Simulation summary

| Formula | Symmetry | Theory | Remark | ΔH_mix relative to SrNiO3 (Pm-3m) and SrMnO3 (Pm-3m) [meV per atom] |
|---|---|---|---|---|
| trigonal Sr3Mn2NiO9 (strontium manganese nickel oxide) | P-3m1, No. 164 | HSE06 | doubtful: it includes the strain energy of another functional's geometry | 12.09 |